Simulation summary

At the r²SCAN level, Pd<sub>3</sub>ZrMg<sub>2</sub> (P4/mmm) shows a shear modulus μ of 34.3 GPa, a Young's modulus of 93.3 GPa and an A^U of 2.8.
According to r²SCAN, MnCr<sub>4</sub> (I4/m) has a shear modulus μ of 61.0 GPa, a Young's modulus of 142 GPa, an incompressibility K of 69.7 GPa and an A^U of 5.7.
At the r²SCAN level, RhNiTi<sub>2</sub> (P4/mmm) shows a shear modulus μ of 51.2 GPa, a Young's modulus of 141 GPa and an A^U of 0.22.
According to r²SCAN, Ga<sub>4</sub>ZnAu<sub>3</sub>Ba<sub>2</sub> (P-4m2) has a shear modulus μ of 17.6 GPa, a Young's modulus of 48.5 GPa, a Poisson's ratio ν of 0.38 and an A^U of 0.91.
According to r²SCAN, Co2RhPt (P4/mmm) has a shear modulus μ of 106 GPa, a Young's modulus of 274 GPa, a Poisson's ratio ν of 0.30 and an A^U of 1.0.
According to r²SCAN, Zr4AuC2P (P-6m2) has a shear modulus μ of 72.6 GPa and an A^U of 0.17.
At the r²SCAN level, Ti3NbIn2N2 (P3m1) shows a shear modulus μ of 96.5 GPa, a Young's modulus of 241 GPa, a Poisson's ratio ν of 0.25, an incompressibility K of 158 GPa and an A^U of 0.03.
At the r²SCAN level, Sr2Ag3In4Sn (P-4m2) shows a shear modulus μ of 13.5 GPa, a Young's modulus of 37.1 GPa and an A^U of 1.4.
At the r²SCAN level, Ni<sub>4</sub>FeHf (F-43m) shows a shear modulus μ of 75.4 GPa, a Young's modulus of 201 GPa and an A^U of 0.10.
At the r²SCAN level, AuCuTi<sub>4</sub>N<sub>2</sub> (P-6m2) shows a shear modulus μ of 81.0 GPa and an A^U of 0.61.
According to r²SCAN, Al<sub>4</sub>IrRh<sub>2</sub>Ni (R-3m) has a shear modulus μ of 94.1 GPa and an A^U of 0.69.
At the r²SCAN level, GaAg<sub>7</sub>Sr<sub>2</sub> (P-4m2) shows a shear modulus μ of 7.1 GPa, a Young's modulus of 20.4 GPa and an A^U of 0.93.